First-principles data

LDA gives Pd₂PuSi₂ (I4/mmm) a formation energy of -0.8 eV per atom.

SOGGA predicts that FeNaO₃ (R3̄) (remark: doubtful: it includes the strain energy of another functional's geometry) has a formation energy of -1.3 eV per atom.

GGA-PBEsol predicts that LuNaTe₂ (P3m1) (P3m1 ordering, 38% unlike pairs) has a formation energy of -1.1 eV per atom.

HSE06 predicts that GaHgIr₂ (Fm3̄m) has a formation energy of 0.1 eV per atom.

HSE06 gives MgZrTe2 (P63/mmc) (remark: doubtful: it includes the strain energy of another functional's geometry) a formation energy of -1.0 eV per atom.

optB88-vdW predicts that Ag₃PS₄ (I4̄2m) (remark: doubtful: it includes the strain energy of another functional's geometry) has a formation energy of -0.3 eV per atom.

r2SCAN+rVV10 predicts that AlMn₂V₃ (P4/mmm) has a formation energy of -0.2 eV per atom.

SCAN+rVV10 gives CaCoF5 (Immm) (remark: doubtful: it includes the strain energy of another functional's geometry) a formation energy of -3.1 eV per atom.

MACE-MPA-0 (machine-learned potential) gives Sn₄InSr (Immm) a formation energy of -0.3 eV per atom.

r²SCAN gives NiSr₃As₂O₉ (P3̄m1) a formation energy of -2.2 eV per atom.

MACE-MPA-0 (machine-learned potential) gives Ga₂IrSc₅ (I4/mmm) a formation energy of -0.5 eV per atom.

r²SCAN predicts that ordered In₀.₂Sc₀.₈N (R3̄m) has a formation energy of -1.7 eV per atom.

r²SCAN predicts that Ni₂Rh₄WTa (P1) has a formation energy of -0.4 eV per atom.

r²SCAN gives MnCaF₆ (R3̄) a formation energy of -3.3 eV per atom.

GGA-PBEsol predicts that Bi₂UO₆ (P3̄m1) has a formation energy of -2.1 eV per atom.

MS0 gives In3BNAs3 (Cm) (remark: doubtful: it includes the strain energy of another functional's geometry) a formation energy of 0.1 eV per atom.

SevenNet-l3i5 (machine-learned potential) predicts that Sc₂Se (P6₃mc) has a formation energy of -1.0 eV per atom.

GGA-PBEsol gives ordered MgPbSb₀.₅P₀.₅As (P1) a formation energy of -0.1 eV per atom.

r²SCAN predicts that TaTiCrC₃ (Imm2) has a formation energy of -0.6 eV per atom.

GGA-PBEsol gives Mo2AsN (Pmm2) a formation energy of -0.2 eV per atom.

HSE06 predicts that Al₂AuLiSe₄ (I4̄2m) has a formation energy of -0.9 eV per atom.

HSE06 gives PbRu2S6 (P-31m) a formation energy of -0.4 eV per atom.

PET-OMAD-S (machine-learned potential) predicts that GaBiTe₃ (R3m) has a formation energy of 0.0 eV per atom.

BEEF-vdW gives ordered Hf₃.₅Ti₀.₅CN (Pmm2) a formation energy of -0.9 eV per atom.

r²SCAN predicts that ordered Cs₀.₅Rb₁.₅IrSb₂ (Amm2) has a formation energy of -0.3 eV per atom.

MACE-MPA-0 (machine-learned potential) predicts that ZrV2C (Cmcm) has a formation energy of -0.3 eV per atom.

MACE-MPA-0 (machine-learned potential) predicts that V3Fe4 (I4/mmm) has a formation energy of -0.1 eV per atom.

PET-MAD-S 1.6 (machine-learned potential) predicts that Ag3HfRh8 (P3m1) has a formation energy of 0.0 eV per atom.

GGA-PBEsol gives Al₆Ru₅Pt (Cmmm) a formation energy of -0.8 eV per atom.

HSE06 predicts that HfFeNiSi2 (I-4m2) has a formation energy of -0.5 eV per atom.

MACE-MPA-0 (machine-learned potential) predicts that SnCuCs₂TeSe₃ (Cm) has a formation energy of -0.6 eV per atom.

BLYP gives Ga₃Co₅ (Cmmm) (remark: doubtful: it includes the strain energy of another functional's geometry) a formation energy of 0.0 eV per atom.